Q: What does r²SCAN+rVV10 shifted to the HSE06 gap give for LaSAt (No. 166)?
A: The ordinary refractive index at 589 nm is 2.43 and the index of refraction for c-polarized light (589 nm) is 2.40.

Q: What does r²SCAN+rVV10 shifted to the HSE06 gap give for LiBrF6 (C2/m)?
A: The index of refraction at 589 nm along a principal axis tilted 36° from a is 1.83, the index of refraction for b-polarized light (589 nm) is 1.84 and the 589 nm refractive index for polarization 50° off the c-axis is 1.89.

Task: estimate the r²SCAN+rVV10 shifted to the HSE06 gap result for RbLuSe<sub>2</sub> (No. 166).
Answer: ordinary refractive index at 589 nm 2.46 and index of refraction for c-polarized light (589 nm) 2.33

Q: What does r²SCAN+rVV10 shifted to the HSE06 gap give for K2SmP2S7 (C2)?
A: The 589 nm refractive index for polarization 25° off the c-axis is 2.12, the index of refraction for b-polarized light (589 nm) is 2.23 and the index of refraction at 589 nm along a principal axis tilted 13° from a is 2.26.

Q: What does r²SCAN+rVV10 shifted to the HSE06 gap give for C<sub>17</sub>H<sub>16</sub>O<sub>3</sub>S (No. 2)?
A: The refractive index at 589 nm nearly normal to the bc plane is 1.71, the n(589 nm) at 15° from the b axis is 1.85 and the 589 nm refractive index for polarization 14° off the c-axis is 2.01.

Task: estimate the r²SCAN shifted to the HSE06 gap result for Rb2U3OsO12 (C2/m).
Answer: index of refraction at 589 nm for light polarized almost perpendicular to the ac-plane 2.19, 589 nm refractive index for polarization 4° off the c-axis 2.22 and refractive index at 589 nm nearly normal to the bc plane 2.27

Q: What does r²SCAN shifted to the HSE06 gap + SOC give for Cs2(N3)I (P4/mbm)?
A: The ordinary refractive index at 589 nm is 1.88 and the index of refraction for c-polarized light (589 nm) is 1.70.

Task: estimate the r²SCAN+rVV10 shifted to the HSE06 gap result for KAgCdSe2 (Cmme).
Answer: RI at 589 nm (along a) 2.50, index of refraction for b-polarized light (589 nm) 2.68 and index of refraction for c-polarized light (589 nm) 2.47

Q: What does r²SCAN+U shifted to the HSE06 gap give for PaHfMoO<sub>6</sub> (No. 163)?
A: The ordinary refractive index at 589 nm is 2.35 and the index of refraction for c-polarized light (589 nm) is 2.15.

Q: What does r²SCAN shifted to the HSE06 gap give for Ti<sub>2</sub>Pd<sub>2</sub>SnGe (No. 6)?
A: The 589 nm refractive index for polarization 32° off the c-axis is 5.69, the index of refraction at 589 nm along a principal axis tilted 13° from a is 5.84 and the index of refraction for b-polarized light (589 nm) is 5.92.

Q: What does r²SCAN+rVV10 shifted to the HSE06 gap give for HgGaCl<sub>4</sub> (No. 2)?
A: The index of refraction at 589 nm for light polarized almost perpendicular to the ac-plane is 1.86, the index of refraction at 589 nm along a principal axis tilted 35° from a is 1.89 and the 589 nm refractive index for polarization 19° off the c-axis is 2.13.

Task: estimate the r²SCAN shifted to the HSE06 gap + SOC result for Bi<sub>2</sub>Ge<sub>2</sub>S<sub>5</sub> (No. 164).
Answer: ordinary refractive index at 589 nm 4.55 and index of refraction for c-polarized light (589 nm) 4.76

Task: estimate the r²SCAN+rVV10 shifted to the HSE06 gap result for Cs2LaTbS4 (P2/m).
Answer: refractive index along c* at a wavelength of 589 nm 2.21, index of refraction for b-polarized light (589 nm) 2.29 and RI at 589 nm (along a) 2.30

Task: estimate the r²SCAN+rVV10 shifted to the HSE06 gap result for PbTiO<sub>3</sub> (lead titanate) (No. 11).
Answer: refractive index along c* at a wavelength of 589 nm 2.30, RI at 589 nm (along a) 2.49 and index of refraction for b-polarized light (589 nm) 2.53
Measurements on PbTiO3 (tetragonal, P4mm) find a refractive index of 2.5715 (in the basal plane, 293 K).

Task: estimate the r²SCAN shifted to the HSE06 gap result for Ba2CuGaS4 (P21/m).
Answer: index of refraction for b-polarized light (589 nm) 2.48, RI (589 nm, ⊥ bc plane) 2.51 and index of refraction for c-polarized light (589 nm) 2.56

Q: What does r²SCAN+rVV10 shifted to the HSE06 gap give for Nb3Cl8 (R-3m)?
A: The ordinary refractive index at 589 nm is 2.62 and the index of refraction for c-polarized light (589 nm) is 1.90.